3R-MoS2 (space group R3m), P on Mo's site
functional: r2SCAN+rVV10
unpaired electrons (charge 0): 1
unpaired electrons (charge -1): 0.0
local moment on the P atom (charge 0, in its PAW sphere): 0.01 μB

adsorbate-free Cu(111), surface Cu atom (bonded to 9 Cu, and to C and Cr of the adsorbate; level with the adsorbate-free surface's top heavy atom; one of 2 alike) beside reacted Cr(CO)6 (split into C5CrO5 (on Cu) and CO (on Cu)), surface coverage 1.14 nm⁻²
functional: r2SCAN+rVV10
remark: other products may be lower
shortest bond length Cu-Cu: 2.47 Å
longest bond length Cu-Cu: 2.66 Å
bond length Cu-C (to the adsorbate): 2.40 Å
bond length Cu-Cr (to the adsorbate): 2.57 Å